Calculated properties

According to r2SCAN, tetragonal OsCoGdSi2 (I-4m2, no. 119) has a states at Fermi level with spin-orbit coupling of 0.38 per eV per atom. According to r2SCAN, orthorhombic In3Ir2Sr (Cmcm, no. 63) has a states at the Fermi level per eV per atom of its element (Sr 4d) of 0.47, a states at the Fermi level per eV per atom of its element (Ir 5d) of 0.51, a states at the Fermi level per eV per atom of its element (In 5s) of 0.033 and a states at the Fermi level per eV per atom of its element (In 5p) of 0.30. At the r2SCAN level, rhombohedral NdOF shows an electron density of states mass of 4.7 m_e, an effective density of conduction states at 300 K of 2.6e+20 per cm³, a distance to the next conduction band of 1.43 eV, a hole mass of 2.6 m_e, a hole density of states mass of 7.9 m_e and an effective density of valence states at 300 K of 5.6e+20 per cm³. According to r2SCAN, cubic GaCuPdMn (F-43m, no. 216) has a states at the Fermi level of 0.36 per eV per atom. According to r2SCAN+rVV10, monoclinic C5H9N3 (P21/c, no. 14) has an electron density of states mass of 3.9 m_e, an effective density of conduction states at 300 K of 1.9e+20 per cm³, a distance to the next conduction band of 0.00 eV, a hole mass of 5.5 m_e, a hole density of states mass of 7.3 m_e and an effective density of valence states at 300 K of 4.9e+20 per cm³. According to r2SCAN, RbK3(O2)3 (R-3c) has a field gradient Vzz (Rb) of 4.43 ×10²¹ V/m², a field gradient's asymmetry (Rb) of 0.00, a quadrupole coupling size (Rb) of 14.3 MHz, a highest NQR line (Rb) of 7.15 MHz, a field gradient Vzz (K) of -2.40 ×10²¹ V/m² and a field gradient's asymmetry (K) of 0.52. At the r2SCAN+U+rVV10 level, triclinic ZrCu2NaCl8 (P-1, no. 2) shows an electrons per atom (filled shells, Cu 3d) of 9.6, a band centre from the valence band top (filled shells, Cu 3d) of -2.56 eV, an electrons per atom (filled shells, Zr 4d) of 2.4, an electrons per atom (filled shells, Cl 3p) of 5.5 and a band centre from the valence band top (filled shells, Cl 3p) of -2.70 eV. At the r2SCAN level, tetragonal NiBaGe3 (I4mm, no. 107) shows a wavelength (dip in reflectance) of 460 nm and a reflectance (dip in reflectance) of 49 %.